DFT results

formula	symmetry	functional	electron density of states mass [m_e]	effective density of conduction states at 300 K [per cm³]	distance to the next conduction band of its spin [eV]	hole mass [m_e]	hole density of states mass [m_e]	effective density of valence states at 300 K [per cm³]
NpO<sub>2</sub>Br<sub>2</sub>	I4/mmm	r2SCAN+rVV10	7.5	5.1e+20	0.00	1.6	3.1	1.4e+20